Computed values

formula & symmetry & functional & result & measured \\
\hline
Co$_{5}$Ga$_{4}$Ge$_{3}$ & R$\bar{3}$m & r2SCAN & calculated density 8.46 g/cm³; energy relative to competing phases 30 meV/atom; energy of cohesion 4.01 eV atom⁻¹; total density of states (TDOS) at E$_{F}$ 0.36 per eV per atom & - \\
NaOH·4H2O & Amm2 & r2SCAN+rVV10 & calculated density 1.51 g/cm³; energy relative to competing phases 37 meV/atom; energy of cohesion 3.56 eV atom⁻¹ & - \\
Ti$_{2}$OsIr$_{5}$B & P4/nmm & PBE & calculated density 16.68 g/cm³; energy relative to competing phases 23 meV/atom; energy of cohesion 7.52 eV atom⁻¹; total density of states (TDOS) at E$_{F}$ 0.30 per eV per atom & - \\
ScTi$_{2}$B$_{2}$N$_{2}$ & R$\bar{3}$m & PBE & calculated density 4.69 g/cm³; energy relative to competing phases 31 meV/atom; energy of cohesion 6.85 eV atom⁻¹; total density of states (TDOS) at E$_{F}$ 0.20 per eV per atom & - \\
LiGaF$_{4}$ & P3 & r2SCAN & calculated density 4.09 g/cm³; energy relative to competing phases 44 meV/atom; energy of cohesion 4.29 eV atom⁻¹ & - \\
NiIr$_{3}$Si$_{2}$ & P$\bar{3}$m1 & r2SCAN & calculated density 14.92 g/cm³; energy relative to competing phases 139 meV/atom; energy of cohesion 6.32 eV atom⁻¹; total density of states (TDOS) at E$_{F}$ 0.43 per eV per atom & - \\
LiAlS2 & I-42d & r2SCAN & calculated density 2.06 g/cm³; energy relative to competing phases -87 meV/atom; energy of cohesion 4.24 eV atom⁻¹ & - \\
kesterite-type Cu$_{2}$ZnSnSe$_{4}$ & - & r2SCAN & calculated density 5.63 g/cm³; energy relative to competing phases 6 meV/atom; energy of cohesion 3.30 eV atom⁻¹ & density = 5.689 g/cm³ (tetragonal) \\
S$_{2}$O$_{4}$Cl$_{2}$ & P1 & rev-vdW-DF2 & calculated density 2.07 g/cm³; energy relative to competing phases 36 meV/atom & - \\
Sc2Co & I4/mcm & r2SCAN & calculated density 4.40 g/cm³; energy relative to competing phases 63 meV/atom; total density of states (TDOS) at E$_{F}$ 0.97 per eV per atom & - \\
RbCrSnO$_{4}$ & Pm & r2SCAN+U & calculated density 4.86 g/cm³; energy relative to competing phases -1 meV/atom & - \\
Lu$_{2}$CuFeO$_{5}$ & Pmn2$_{1}$ & r2SCAN & calculated density 7.74 g/cm³; energy relative to competing phases 16 meV/atom; energy of cohesion 6.17 eV atom⁻¹ & - \\
PdPtSnO$_{6}$ & R3 & r2SCAN+rVV10 & calculated density 8.08 g/cm³; energy relative to competing phases 104 meV/atom; energy of cohesion 4.40 eV atom⁻¹ & - \\
Mn2TiReO6 & R3 & r2SCAN+U & calculated density 6.54 g/cm³ & - \\
LaY2C4S & Immm & r2SCAN & calculated density 4.88 g/cm³; energy relative to competing phases 13 meV/atom; energy of cohesion 6.60 eV atom⁻¹; total density of states (TDOS) at E$_{F}$ 0.34 per eV per atom & - \\
YCuTe$_{2}$ & R$\bar{3}$m & r2SCAN & calculated density 6.33 g/cm³; energy of cohesion 4.02 eV atom⁻¹ & - \\
AlSCl & Pmn21 & r2SCAN+rVV10 & calculated density 2.23 g/cm³; energy of cohesion 4.23 eV atom⁻¹ & AlSCl (orthorhombic): density = 1.87 g/cm³ \\
VOClF & Ima2 & r2SCAN+U & calculated density 2.99 g/cm³ & - \\
delafossite EuCuO$_{2}$ & - & PBE & calculated density 6.11 g/cm³; energy relative to competing phases -37 meV/atom; energy of cohesion 4.93 eV atom⁻¹; total density of states (TDOS) at E$_{F}$ 1.29 per eV per atom & - \\
Ba3ZnTa2O9 & P-3m1 & r2SCAN & calculated density 7.92 g/cm³; energy relative to competing phases -45 meV/atom; energy of cohesion 6.38 eV atom⁻¹ & density = 7.944 g/cm³ (hexagonal perovskite, ceramic, X-ray density) \\
Rb$_{3}$BiF$_{6}$ & Fm$\bar{3}$m & PBE & calculated density 3.97 g/cm³; energy relative to competing phases 27 meV/atom; energy of cohesion 3.77 eV atom⁻¹ & - \\
Eu$_{2}$TiO$_{4}$ & I4/mmm & r2SCAN & calculated density 7.43 g/cm³; energy relative to competing phases -8 meV/atom; energy of cohesion 6.28 eV atom⁻¹; total density of states (TDOS) at E$_{F}$ 0.37 per eV per atom & - \\
SrSi$_{2}$ & P6/mmm & r2SCAN & calculated density 3.50 g/cm³; energy of cohesion 4.07 eV atom⁻¹; total density of states (TDOS) at E$_{F}$ 0.58 per eV per atom & SrSi2 (phase not stated): density = 3.35 g/cm³ (cubic) \\
Na$_{2}$CdS$_{2}$ & P$\bar{1}$ & r2SCAN & calculated density 3.18 g/cm³; energy of cohesion 2.83 eV atom⁻¹ & - \\
Cs$_{2}$Rb$_{7}$I$_{9}$ & Fmmm & PBE & calculated density 2.18 g/cm³; energy relative to competing phases 52 meV/atom; energy of cohesion 2.51 eV atom⁻¹ & - \\
Y$_{2}$ZrO$_{4}$Te & P4/mmm & r2SCAN & calculated density 6.06 g/cm³; energy relative to competing phases 78 meV/atom; energy of cohesion 6.80 eV atom⁻¹ & - \\
SrYNI$_{2}$ & C2/m & r2SCAN+rVV10 & calculated density 4.87 g/cm³; energy relative to competing phases 303 meV/atom; energy of cohesion 4.48 eV atom⁻¹ & - \\
Li$_{2}$MnTeO$_{6}$ & R3 & r2SCAN+U & calculated density 4.69 g/cm³; energy relative to competing phases 6 meV/atom & - \\
Li2Mo3S4 & P1 & PBE & calculated density 4.80 g/cm³; energy relative to competing phases -13 meV/atom; energy of cohesion 4.77 eV atom⁻¹ & - \\
AlB2-type TaB2 & P6/mmm & r2SCAN & calculated density 12.30 g/cm³; energy relative to competing phases 64 meV/atom; energy of cohesion 7.46 eV atom⁻¹; total density of states (TDOS) at E$_{F}$ 0.31 per eV per atom & density = 12.6 g/cm³ (AlB2 type, X-ray density), cohesive energy = 502.9 kcal/mol, or 7.269 eV per atom (derived from formation enthalpy at 298 K) \\
Rb$_{3}$PtH$_{5}$ & P4/mbm & r2SCAN & calculated density 4.26 g/cm³; energy relative to competing phases 4 meV/atom; energy of cohesion 2.60 eV atom⁻¹ & - \\
Ni4CdSi & P4/mmm & r2SCAN & calculated density 7.42 g/cm³; energy relative to competing phases 313 meV/atom; energy of cohesion 4.04 eV atom⁻¹; total density of states (TDOS) at E$_{F}$ 0.54 per eV per atom & - \\